First-principles data

## film of hexagonal RhTe(10-11) on trigonal La2O3(01-11)
r²SCAN+rVV10 with HSE06 band edges results
remark: this method failed a lab check: a barrier's change between two metals on one substrate
Schottky barrier Φn: 2.74 eV
Schottky barrier Φp: 2.53 eV

## film of cubic Cu15Si4(100) on SnSe(010) (Cmcm)
r²SCAN+rVV10 with HSE06 band edges results
remark: this method failed a lab check: a barrier's change between two metals on one substrate
Schottky barrier Φn: -0.0157 eV
Schottky barrier Φp: 0.505 eV

## orthorhombic CdP2(100) with a hexagonal Hf5Ge3(10-10) overlayer
r²SCAN+rVV10 results
shortest film–substrate distance: 2.57 Å
potential step due to the interface dipole: 0.246 eV

## orthorhombic Si2N2O(110) with a cubic NiAl(111) overlayer, fit 2
r²SCAN+rVV10 results
shortest film–substrate distance: 1.82 Å
potential step due to the interface dipole: -0.355 eV

## (11-20) GaZnPS surface (R3m)
r²SCAN+rVV10 results
IP: 5.9 eV

## cubic BeSe(111)B grown on monoclinic V2O5(001), fit 2
r²SCAN+rVV10 with HSE06 band edges results
ΔEv (BeSe relative to V2O5): 2.34 eV
ΔEc (BeSe relative to V2O5): 2.84 eV

## Fm-3m Ag(110) on Pnma PrScO3(001)
r²SCAN+rVV10 with HSE06 band edges results
remark: this method failed a lab check: a barrier's change between two metals on one substrate; 4f levels left out
Schottky barrier Φn: 3.36 eV
Schottky barrier Φp: 2.70 eV

## W(110) on CaWO4(001) (scheelite structure)
r²SCAN+rVV10 results
remark: this method failed a lab check: a work of adhesion's change between two substrates
work of interfacial separation per unit area: 1.53 J m⁻²
work of adhesion (limited to the metal's work of cohesion): 1.53 J m⁻²
contact angle: 128 °